ωB97X-D3(BJ) predicts that gaseous NbCl5(PMe3) (name: pentachloro(trimethylphosphine)niobium) has a net atomic charge of niobium in the Hirshfeld scheme of 0.66 e, a least positive Hirshfeld partial charge among the chlorine atoms of -0.20 e, a maximum Hirshfeld partial charge among the Cl atoms of -0.17 e and a Hirshfeld charge on the trimethylphosphine ligand of 0.28 e.
ωB97X-D3(BJ) predicts that gaseous NbF5(py)⁺ (doublet, cation of: pentafluoro(pyridine)niobium) has a net atomic charge of niobium in the Hirshfeld scheme of 1.07 e, a least positive Hirshfeld partial charge among the fluorine atoms of -0.25 e, a maximum Hirshfeld partial charge among the F atoms of -0.18 e, a summed Hirshfeld atomic charges of the pyridine ligand of 1.11 e, a net Hirshfeld spin population at the Nb site of 0.00 and a Hirshfeld spin population ρ_spin of each F of 0.00.